| crystal | space group | case | theory | result |
|---|---|---|---|---|
| ScAl5N6 | C2/m, #12 | +2% axial strain along [010] at fixed cross-section | GGA-PBEsol | average nearest-neighbor distance ⟨dNN⟩ 2.015 angstrom; distance from scandium to the closest atom in its first coordination shell 2.152 angstrom; longest Sc bond length in the first coordination shell 2.161 angstrom |
| YSc6InN8 | C2/m | - | HSEsol | calculated lowest direct band-gap energy E_dir 1.377 eV |
| In6GaSbAs6 | R3m, #160 | under 1.5 GPa pressure | MACE-MPA-0 (machine-learned potential) | volume per atom 28.9 A^3/atom |
| Mg2LiPd | Fm-3m, #225 | - | PET-OMat-S (machine-learned potential) | heat of formation -0.47 eV per atom |